Simulation summary

compound	symmetry	system	functional	result
trigonal Ga2AlN3	P3m1	-	r2SCAN meta-GGA	E_f -0.96 eV atom⁻¹
orthorhombic LaCr3O6	Cmcm	-	r²SCAN+U	bulk elastic modulus 140 GPa
cubic CoScTe	F-43m	-	r2SCAN meta-GGA	E_f -0.77 eV atom⁻¹
tetragonal YCoNiSi2	I-4m2	(1 0 5) surface plane	DFT (PBEsol)	surface energy per unit area 1.94 J/m^2
tetragonal Li5Ti10VO20	I-4	-	r2SCAN meta-GGA	maximum local magnetic moment 1.76 μ_B; spontaneous magnetization 0.00 T; magnitude of the spin polarisation P at the Fermi energy 0.00 %; ferromagnetic stabilization energy relative to the lowest competing magnetic order -37 meV per magnetic atom
triclinic Gd3CuO6	P-1	-	r²SCAN+U	total magnetic moment per atom 0.00 μB/atom
AgGa5S8	P-42m	-	perturbation theory (r²SCAN)	ε_inf specified in the AMSET settings 5.6
Sn2TeSe	P21	-	r²SCAN+rVV10	bulk elastic modulus 27 GPa